| Compound | System | Method | Remark | Result |
|---|---|---|---|---|
| OH-covered wurtzite CoO(0001) (5.7 bridging OH/nm²) as a model for the native oxide on Co | reaction MoO2Cl2 → MoO2Cl* + Cl* at a full inhibitor layer of butanethiol (bound by BuSH + OH* → C4H9S* + H2O; 5.7 per nm²), less one molecule per cell,, 1.40 nm² cell | r2SCAN+rVV10 | not checked against measurements; a product has no bond to the surface, and might desorb; a surface atom is drawn up, over an unknown barrier | adsorbed-product state energy with respect to the isolated reactants -1.06 eV |
| hydroxylated monoclinic ZrO2(-111), with 4.5 bridging OH per nm², carrying the product of Ru(C6H6)(chd) → Ru(C6H6)* + chd | reaction Ru(C6H6)* + H2 → Ru(H2)* + C6H6 (with the co-reactant's H-H bond parted), 1.33 nm² cell | HSE06-D3(BJ)//r2SCAN+rVV10 | not checked against measurements | reaction energy from the separated reactants to the separated products 1.35 eV |
| bare W(110) | reaction MoOF4 → MoOF4* (between the inhibitors) at a full inhibitor layer of butanethiol (bound by BuSH → C4H9S* + ½ H2; 6.1 per nm²), less one molecule per cell,, 1.48 nm² cell | optB88-vdW//r2SCAN+rVV10 | not checked against measurements; the reference layer relaxed to a lower form | adsorbed-product state energy with respect to the isolated reactants -2.57 eV |
| amorphous RuO2 film on Ru(0001) bearing 3.8 OH/nm² (model of the native oxide on Ru) | reaction MoCl5 → MoCl4* + Cl* at a full inhibitor layer of butanethiol (bound by BuSH + OH* → C4H9S* + H2O; 3.8 per nm²), less one molecule per cell,, 1.57 nm² cell | optB88-vdW//r2SCAN+rVV10 | not checked against measurements; its electronic state is in doubt; one patch of a glass that a learned potential made; the reference layer relaxed to a lower form | adsorbed-product state energy with respect to the isolated reactants -1.28 eV |
| bare Ru(0001) | reaction Ru(acac)2(CO)2 → Ru(acac)2(CO)* + CO* (Ru(acac)2(CO)2 = bis(acetylacetonato)dicarbonylruthenium) at a full inhibitor layer of butanethiol (bound by BuSH → C4H9S* + ½ H2; 5.7 per nm²), less one molecule per cell,, 1.57 nm² cell | r2SCAN+rVV10 | not checked against measurements; a product has no bond to the surface, and might desorb; other bonds change too; the inhibitors move aside, over an unknown barrier | adsorbed-product state energy with respect to the isolated reactants 1.56 eV |
| amorphous HfO2 with 6.7 OH per nm² | reaction [C6H5FN]* + HfCl4 → Cl* + [C6H5FN]HfCl3 at a full inhibitor layer of FC6H4NH2 (bound by FC6H4NH2 + OH* → C6H5NF* + H2O; 3.3 per nm²), less one molecule per cell,, 1.19 nm² cell | optB88-vdW//r2SCAN+rVV10 | not checked against measurements; one patch of a glass that a learned potential made | reaction energy from the separated reactants to the separated products 0.07 eV |
| Si0.5Ge0.5(100)(2×1) at 1 ML H coverage (one H on each dimer atom) | reaction Si-H* + RuCp2 → Si-Ru(C5H5)* + CpH (with further changes of bonds; RuCp2 = bis(cyclopentadienyl)ruthenium), 1.22 nm² cell | optB88-vdW//r2SCAN+rVV10 | not checked against measurements; one random arrangement of the alloy; the gaseous product is hardly bound there | adsorbed-product state energy with respect to the isolated reactants 0.82 eV |
| pristine TiN(100) | reaction Ru(EtCp)(NC4H4) → C11H12NRu* + H* (by C-H scission, on the surface's metal atoms; Ru(EtCp)(NC4H4) = (ethylcyclopentadienyl)(pyrrolyl)ruthenium) at a full inhibitor layer of aniline (bound by aniline → C6H6N* + ½ H2; 4.5 per nm²), less one molecule per cell,, 1.78 nm² cell | r2SCAN+rVV10 | not checked against measurements; other bonds change too | adsorbed-product state energy with respect to the isolated reactants 0.14 eV |
| amorphous SiO2 with 4.1 OH per nm² | reaction [C6H5O]* + MoCl5 → Cl* + [C6H5O]MoCl4 at a full inhibitor layer of phenol (bound by phenol + OH* → C6H5O* + H2O; 4.1 per nm²), less one molecule per cell,, 1.45 nm² cell | HSE06-D3(BJ)//r2SCAN+rVV10 | not checked against measurements; one patch of a glass that a learned potential made; the slab has a lower form | adsorbed-product state energy with respect to the isolated reactants -0.64 eV; reaction energy from the separated reactants to the separated products 0.46 eV |
| bare Cu(100) surface | reaction RuO4 → RuO3* + O*, 1.01 nm² cell | RPBE//r2SCAN+rVV10 | not checked against measurements; the path was followed in a higher electronic state | ΔE_rxn (separated reactants → adsorbed products, surface annealed) -1.79 eV |
| a-Si3N4 (F: 4.3 nm⁻², NH: 4.3 nm⁻²) | reaction Ru(PhEt)(Et-chd) → Ru(PhEt)* + Et-chd (Ru(PhEt)(Et-chd) = (1-ethyl-1,4-cyclohexadiene)(ethylbenzene)ruthenium), 1.16 nm² cell | ωB97M-V//r2SCAN+rVV10 | not checked against measurements; its edge-sharing tetrahedra may be unusually reactive; one patch of a glass that a learned potential made; the slab has a lower form | adsorbed-product state energy with respect to the isolated reactants -0.26 eV; reaction energy from the separated reactants to the separated products 0.30 eV; product desorption energy 0.55 eV |
| amorphous WO3 with 4.1 OH/nm² (model of the native oxide on W) | reaction C4H10O3P* + H2O → BuPO3H2 + OH* at a full inhibitor layer of butylphosphonic acid (bound by BuPO3H2 + OH* → PC4H10O3* + H2O; 1.4 per nm²), 1.46 nm² cell | HSE06-D3(BJ)//r2SCAN+rVV10 | r2SCAN+rVV10 missed its lab check on layers' densities and losses; one patch of a glass that a learned potential made | adsorbed-product state energy with respect to the isolated reactants 0.04 eV; reaction energy from the separated reactants to the separated products 1.31 eV; product desorption energy 1.27 eV |